Relaxed structures from a DFT study of B on Si's site next to Be on Si's site in SiC (P63mc); 4H polytype, on the hexagonal site of Si and the hexagonal site of Si

They can include metastable forms, forms that only their symmetry keeps from distorting, and reference structures, such as a clean host or a free molecule. Many lattices were held, and may come from another functional. Learned potentials proposed many of the starting structures, and made any amorphous part.

A supercell with the defect (1 B, 1 Be, 80 C and 78 Si atoms, net moment 1 μB), relaxed in HSE06:
160
Lattice="-6.1558 10.6622 0 7.6948 -2.6655 -10.0772 -12.3116 -5.3311 0" pbc="T T T"
Si 0.009 -5.334 -10.075
Si -1.539 -2.67 -10.076
Si 1.541 -2.666 -10.07
Si -0.003 0 -10.075
Si 4.618 2.66 -10.075
C -6.153 -5.329 -8.186
C -3.077 -5.329 -8.19
C -7.687 -2.667 -8.181
C -4.614 -2.665 -8.19
C -1.538 -2.665 -8.188
C 1.538 -2.664 -8.182
C 4.617 -2.674 -8.21
C -9.233 0 -8.189
C -6.161 0.004 -8.197
C -3.076 0 -8.193
C 0.001 -0.001 -8.184
C 3.08 0 -8.188
C -10.772 2.666 -8.19
C -7.695 2.669 -8.192
C -4.615 2.665 -8.186
C -1.534 2.66 -8.181
C 1.543 2.664 -8.185
C -6.152 5.337 -8.186
C -3.068 5.336 -8.211
C -0.004 5.332 -8.2
Si -4.616 -6.222 -7.555
Si -3.074 -3.555 -7.555
Si -7.696 -0.889 -7.56
Si -4.621 -0.884 -7.58
Si -1.54 -0.891 -7.555
Si 1.541 -0.889 -7.553
Si 4.619 -0.897 -7.565
Si -9.235 1.777 -7.561
Si -6.156 1.781 -7.564
Si -3.078 1.774 -7.557
Si 0.001 1.775 -7.554
Si 3.083 1.775 -7.554
Si -7.694 4.445 -7.558
Si -4.609 4.445 -7.568
Si -1.542 4.44 -7.566
Si 1.534 4.442 -7.565
Si -3.076 7.102 -7.567
Si -0.004 7.103 -7.566
Si -6.145 -3.554 -7.543
Si -0.004 -3.551 -7.546
C -7.689 -6.217 -5.671
C -9.221 -3.551 -5.658
C -3.072 -3.553 -5.662
C -10.778 -0.89 -5.666
C -7.698 -0.886 -5.665
C -4.627 -0.863 -5.694
C -1.546 -0.888 -5.661
C 1.539 -0.886 -5.659
C -12.318 1.773 -5.667
C -9.238 1.777 -5.665
C -6.163 1.786 -5.669
C -3.084 1.771 -5.655
C 0.003 1.774 -5.658
C -10.774 4.439 -5.665
C -7.702 4.449 -5.667
C -4.623 4.448 -5.666
C -1.547 4.437 -5.664
C -3.083 7.109 -5.667
C -6.125 -3.539 -5.629
C -6.171 7.12 -5.645
Si -6.165 0.014 -5.052
Si -9.225 -5.33 -5.037
Si -6.14 -5.329 -5.006
Si -10.767 -2.666 -5.04
Si -7.677 -2.659 -5.032
Si -1.559 -2.65 -4.992
Si -4.567 -2.628 -5.045
Si -9.239 0.002 -5.043
Si -3.088 -0.012 -5.037
Si -0.003 -0.001 -5.037
Si -10.778 2.667 -5.04
Si -7.703 2.677 -5.043
Si -4.622 2.672 -5.042
Si -1.543 2.659 -5.04
Si -9.249 5.337 -5.011
Si -6.168 5.342 -5.033
Si -3.083 5.334 -5.041
Si -0.008 5.328 -5.043
Si -4.622 8 -5.035
Si -1.542 8.001 -5.043
C -10.76 -2.67 -3.15
C -4.397 -2.229 -3.174
C -12.323 -0.017 -3.152
C -9.239 -0.005 -3.151
C -6.172 0.03 -3.161
C -13.859 2.657 -3.152
C -10.78 2.653 -3.151
C -7.699 2.67 -3.153
C -4.621 2.664 -3.151
C -12.307 5.321 -3.151
C -9.239 5.331 -3.155
C -3.086 5.326 -3.15
C -9.224 -5.325 -3.148
C -7.647 -2.66 -3.144
C -3.131 -0.083 -3.15
C -0.002 -0.008 -3.149
C -1.555 2.631 -3.15
C -6.174 5.348 -3.144
C -4.631 7.999 -3.147
C -7.785 8.051 -3.097
Si -10.768 -4.445 -2.519
Si -7.649 -4.447 -2.515
Si -12.312 -1.796 -2.519
Si -9.214 -1.779 -2.516
Si -6.125 -1.737 -2.487
Si -1.552 0.837 -2.512
Si -13.856 0.886 -2.52
Si -10.781 0.881 -2.519
Si -7.716 0.901 -2.514
Si -4.626 0.878 -2.515
Si -3.081 3.549 -2.519
Si -15.394 3.56 -2.522
Si -12.314 3.567 -2.524
Si -9.249 3.573 -2.518
Si -6.166 3.568 -2.516
Si -4.626 6.226 -2.516
Si -7.753 6.251 -2.506
Si -6.19 8.881 -2.513
B -3.02 -1.861 -2.445
Be -10.78 5.89 -2.37
C -9.216 8.877 -0.74
C -10.77 -4.444 -0.625
C -12.311 -1.784 -0.626
C -9.227 -1.779 -0.623
C -6.146 -1.772 -0.616
C -13.851 0.885 -0.625
C -10.774 0.882 -0.624
C -7.696 0.888 -0.622
C -4.619 0.887 -0.625
C -1.539 0.881 -0.626
C -15.388 3.555 -0.627
C -12.311 3.551 -0.626
C -9.234 3.551 -0.623
C -6.156 3.553 -0.622
C -3.077 3.551 -0.623
C -13.843 6.222 -0.621
C -10.768 6.213 -0.628
C -7.695 6.215 -0.615
C -4.615 6.218 -0.62
C -6.15 8.884 -0.621
Si -10.743 7.973 -0.054
Si -10.77 -2.67 -0.001
Si -12.314 -0.008 -0.003
Si -3.08 -0.037 -0.037
Si -13.851 2.665 -0.008
Si -10.774 2.662 -0.006
Si -4.618 2.66 -0.001
Si -1.542 2.657 -0.001
Si -15.384 5.33 -0.005
Si -12.292 5.337 -0.009
Si -9.25 5.336 -0.004
Si -6.161 5.329 0.001
Si -7.71 7.998 -0.026
Si -4.618 7.995 -0.002
Si -6.156 10.655 -0.001
